compound  symmetry  system  functional  remark  result
the reaction Ru(cod)(CO)2* → Ru(cod)(CO)* + CO* on Ru(0001)  -  cod: 1,5-cyclooctadiene  rev-vdW-DF2  this method missed its lab check  activation barrier from the adsorbed reactant 0.49 eV
a-InGaZnO (In:Ga:Zn = 2:2:1)  -  98 O atoms, no defects, quench #6  DFT (r2SCAN)  such values missed their lab check; a learned potential made the glass  mean size of the quadrupole coupling C_Q of ¹⁷O (over all) 4.12 MHz; mean size of the quadrupole coupling C_Q of ¹⁷O (over the 60 bonded to 3 metals) 4.73 MHz; mean size of the quadrupole coupling C_Q of ¹⁷O (over the 38 bonded to 4 metals) 3.16 MHz
non-crystalline InGaZnO4  -  O atom (neighbours Zn at 1.88 Å (which has 4 O), Zn at 1.90 Å (4 O), In at 2.00 Å (5 O)), sample 7, generated by quenching, no defect introduced, smeared by 1 eV, energy axis anchored to the peak position measured for ZnO  r2SCAN with a full core hole  not checked against measurements; a learned potential made the glass  peak cross-section of the O K-edge absorption (1st of 3 peaks) 0.99 Mb; peak cross-section of the O K-edge absorption (2nd of 3 peaks) 0.57 Mb; peak cross-section of the O K-edge absorption (3rd of 3 peaks) 0.45 Mb
α-GaN  -  Au_Ga defect, μ_tot(q = +1) = 3 μB, μ_tot(q = 0) = 2 μB  HISS  such barriers missed their lab check, and real ones can be far lower  classical capture barrier from the configuration-coordinate curves (hole capture at charge 0) 0.19 eV; Marcus capture barrier (hole capture at charge 0) 0.22 eV
wurtzite Al0.75Sc0.25N with 8.33% of the anions replaced by P  -  cell and ions relaxed to zero stress, single Al36Sc12P4N44 SQS cell  r2SCAN+rVV10  -  static permittivity perpendicular to c (at fixed strain) 10.05; static permittivity along c (at fixed strain) 14.06
Sc(Me-amd)3 adsorbed on Al/Sc-terminated Al3Sc(111)  -  Me-amd: N,N'-dimethylacetamidinate  rev-vdW-DF2  this method missed its lab check on binding energies  harmonic free energy of adsorption at 10 Pa (200 °C) -0.71 eV; harmonic free energy of adsorption at 10 Pa (300 °C) -0.32 eV; harmonic free energy of adsorption at 10 Pa (400 °C) 0.06 eV
bulk solid phase of NiCl2  R-3m  etch reaction NiCl2(s) + en(g) → NiCl2(en)(g) (en = ethylenediamine)  r2SCAN+rVV10  -  overall reaction energy per atom removed 0.23 eV
reaction dmbd* → CH3C(CH)C(CH2)CH3* + H* on Ru/Si-terminated CsCl-type RuSi(110)  -  dmbd: 2,3-dimethylbutadiene  harmonic transition-state theory on RPBE//rev-vdW-DF2  -  log10 of the forward rate constant in s⁻¹ (200 °C) 0.0; log10 of the forward rate constant in s⁻¹ (300 °C) 2.3; log10 of the forward rate constant in s⁻¹ (400 °C) 3.9; log10 of the backward rate constant in s⁻¹ (300 °C, per site at unit coverages) 5.1; log10 of the reaction probability per collision from the gas (300 °C) -18.0
amorphous SiO2 film surface with an areal OH density of 4.1/nm²  -  reaction O-H* + HfCp(NMe2)3 → O-Hf(C5H5)(NMe2)2* + HNMe2 (HfCp(NMe2)3 = (cyclopentadienyl)tris(dimethylamido)hafnium) at a full inhibitor layer of trimethoxy(propyl)silane (bound by Si(nPr)(OMe)3 + H* → SiC5H13O2* + CH4O; 2.8 per nm²), 1.45 nm² supercell  r2SCAN+rVV10  not checked against measurements; one patch of a glass that a learned potential made; the slab has a lower form  reaction energy (from the separated reactants to the separated products) 1.11 eV
cubic Sc2O3  -  N_O defect, lowest-energy configuration for each charge state  hybrid DFT (HSE06)  not checked against measurements  transition level above valence band (+2/0) 1.88 eV; pressure coefficient of the transition level's height above the valence band (+2/0) -10 meV/GPa; pressure coefficient of the transition level's depth below the conduction band (+2/0) 18 meV/GPa
AlH3(N(CH3)3) adsorbed on Al-terminated θ-CuAl2(001) precovered with 21.9 Cu per nm²  -  surface cell area 1.46 nm²  RPBE//rev-vdW-DF2  the same calculation in rev-vdW-DF2 missed its lab check on clean surfaces; the surface itself rearranges; the layer rearranges into a lower form than its reference; an adsorbed state may be short-lived; it may split as it lands; the layer has a lower arrangement that the search missed; the layer is metastable  adsorption energy (negative if bound) -1.55 eV; change in adsorption energy from the clean surface (positive if weaker) -0.51 eV
Rh  Fm-3m  S on Rh's site  DFT-PBEsol  this method missed its lab check  relaxation volume 1.4 Å³; slope of the formation energy with tensile biaxial strain in the (111) plane -39 meV/%; slope of the formation energy with tensile strain under uniaxial stress along [100] (minimum over orientations) -28 meV/%; slope of the formation energy with tensile strain under uniaxial stress along [100] (maximum over orientations) -1 meV/%
diamond cubic Si  -  Zn_Si–Sn_Si pair, charge -1, spin 1/2, about C3v symmetry, nucleus: Zn with 3 Si at 2.33 to 2.34 Å and 1 Sn at 2.66 Å, part of the defect, 2.66 Å from the atom with the most spin  DD-PBE0 on HSE06 geometries  -  quadrupole coupling eQVzz/h of ⁶⁷Zn 41.3 MHz; net spin on the atom (in its Voronoi cell) 0.141 electrons
*CH2CHCCH2 → *CH2CHCCH + *H over Ir(211)  -  -  r2SCAN+rVV10//rev-vdW-DF2  the same calculation in rev-vdW-DF2 missed its lab check  activation barrier from the adsorbed reactant 0.41 eV
an adatom of H on free-standing monolayer h-BN  -  -  rev-vdW-DF2  not checked against measurements  binding energy of the free neutral atom to the sheet (positive if bound) 0.07 eV
gas-phase ion-pair formation e⁻ + Hf(NMe2)2(OMe) → Hf(NMe2)(OMe)⁺ + NMe2⁻ + e⁻  -  -  r2SCAN-D4//ωB97X-D3(BJ)  not checked against measurements  thermochemical threshold energy at 0 K 9.07 eV
gas-phase reaction IrCp(CO)(py) → IrCp(py) + CO  -  py: pyridine  a collision-limit estimate on PBE0-D3(BJ)  not checked against measurements  log10 of an upper bound on the high-pressure rate constant in s⁻¹ (200 °C) 1.8; log10 of an upper bound on the high-pressure rate constant in s⁻¹ (300 °C) 4.4; log10 of an upper bound on the high-pressure rate constant in s⁻¹ (400 °C) 6.3
WO3(001) (monoclinic, clean surface)  -  ordered monolayer of the thiol C18H38S (R-SH → RS* + H*, R = octadecyl, H* on a surface anion), 2-molecule cell, 3.69 molecules/nm²  optB88-vdW on rev-vdW-DF2 geometries  this kind of calculation missed its lab check; such changes were mostly too negative; protons moved, so the layer isn't quite the equation's product  change in work function on coating (the step in the vacuum level, with no band bending) -1.84 eV
unmodified (-111) face of monoclinic-phase HfO2  -  reaction Hf(HCOO)2* + HCOOH(g) → Hf(HCOO)3* + H* (on O) at a top Hf atom (originally bonded to 6 O), 1.31 nm² surface cell  RPBE//r2SCAN+rVV10  not checked against measurements; a state may be metastable  reaction energy of the ligand's uptake -0.65 eV
zinc blende GaN with La on 25% of the cation sites  -  stress-free, one quasi-random Ga36La12N48 cell  DFT (LDA)  not checked against measurements  lattice constant a 4.699 Å
the gas-phase dissociation FeI2(CO)3⁺ (rearranged) → FeI(CO)3⁺ + I  -  -  ωB97M-V//ωB97X-D3(BJ)  not checked against measurements; a ground state's spin is unsure; spin-contaminated; lacks the spin-orbit correction  dissociation energy at 0 K 0.78 eV
clean TiN(100)  -  reaction Ru(tmm)(CO)3 → Ru(tmm)(CO)2* + CO* (Ru(tmm)(CO)3 = tricarbonyl(trimethylenemethane)ruthenium) at a full inhibitor layer of butanethiol (bound by BuSH → C4H9S* + ½ H2; 5.6 per nm²), less one molecule per cell,, lateral cell area 1.78 nm², under 10 Pa of gas  transition-state theory on rev-vdW-DF2//r2SCAN+rVV10  not checked against measurements; a structure isn't fully relaxed; an upper limit; from a constrained structure, not a true saddle; the final products' energy is unknown; the inhibitors move aside, over an unknown barrier; the reference layer relaxed to a lower form; the true top may be higher; with estimated vibrations  log10 of the net rate per site in s⁻¹, ignoring competing reactions (150 °C) -32.1; log10 of the net rate per site in s⁻¹, ignoring competing reactions (250 °C) -26.4; log10 of the net rate per site in s⁻¹, ignoring competing reactions (350 °C) -22.5
3C-SiC  F-43m  vacancy of C next to a vacancy of Si, 3C polytype, charge +1, spin 3/2, about C3v symmetry, nucleus: C with 3 Si at 1.84 to 1.85 Å, with the most spin, mean of 3 alike  DD-PBE0 on HSE06 geometries  a state with opposed spins is lower; not HSE06's ground state  isotropic ¹³C hyperfine coupling a 33.3 MHz; axial ¹³C hyperfine coupling b (A∥ = a + 2b) 21.1 MHz; net spin on the atom (in its Voronoi cell) 0.752 electrons
Pca2₁ HfO2 with 6.25% Ti on the cation sites  -  +1% biaxially strained (111) film, disorder represented by a single Hf30Ti2O64 SQS, concerted polarization flip, polar and spacer layers exchanging roles  r2SCAN+rVV10  not checked against measurements  switching barrier 61.7 meV per formula unit; energy of the reversed state relative to the start, with the dopants left in place 0.0 meV per formula unit; spontaneous polarization (half the charge switched along c) 50.2 μC/cm²; spontaneous polarization (normal to the film) 29.0 μC/cm²